rVV10 predicts that NaNCO [Cmcm, no. 63] has a calculated smallest valence-to-conduction band gap at the same k-point of 4.536 eV.

AM05 gives AlBP2 [P3m1, no. 156] (-2% [11-20] uniaxial strain) a calculated smallest valence-to-conduction band gap at the same k-point of 1.207 eV.

HSE06 gives Rb2TiCl6 [P-3m1, no. 164] a calculated smallest valence-to-conduction band gap at the same k-point of 3.440 eV.

LDA predicts that ScBiAs2O8 [Pnc2] (remark: doubtful) has an electron effective mass m* of 1.73 m0.

r2SCAN+D4+SOC gives Zn4STe3 [I-42m, no. 121] an electron effective mass m* of 0.14 m0.

PET-OMAD-S (machine-learned potential) predicts that GaB4P4Sb [Imm2, no. 44] has a Hill-averaged shear modulus GH of 85.53 GPa, a Young's modulus E in the Hill approximation of 210.3 GPa, a Poisson's ratio from the Hill-averaged bulk and shear moduli of 0.229, a Vickers hardness predicted by an empirical model of 12.91 GPa, a longitudinal wave speed cL in a polycrystal of 7.612 km/s and a polycrystalline shear wave velocity of 4.512 km/s.

HSE06 gives NiCu4 [I4/m, no. 87] (-2.4% (001) biaxial strain) a D(E) averaged from about 0.2 eV below to about 0.2 eV above EF of 0.290 states/eV per atom, an energy relative to the unstrained structure of 7.538 meV per atom and an average in-plane stress (tensile positive) of -4.633 GPa.

r2SCAN+rVV10 predicts that β-Si3N4 (+1% (0001) biaxial strain) has an energy relative to the unstrained structure of 3.626 meV per atom and an average in-plane stress (tensile positive) of 5.853 GPa.